Computed values

Formula & Method & Remark & Electronic dielectric constant & Static dielectric constant \\
\hline
amorphous Al59Y29Hf12 oxide & r2SCAN+rVV10 & a learned potential made the glass & 3.31 & 13.1 \\
non-crystalline tantalum titanium silicon oxide (Ti/(Ta+Ti+Si) = 0.36, Si/(Ta+Ti+Si) = 0.1) & r2SCAN+rVV10 & a learned potential made the glass & 4.51 & 20.8 \\
non-crystalline Ge–S (47 at.% Ge and 53 at.% S) & r2SCAN+rVV10 & a learned potential made the glass & 8.38 & 18.7 \\
non-crystalline zinc aluminum oxide (Al/(Zn+Al) = 0.28) & r2SCAN+rVV10 & a learned potential made the glass & 3.58 & 12.2 \\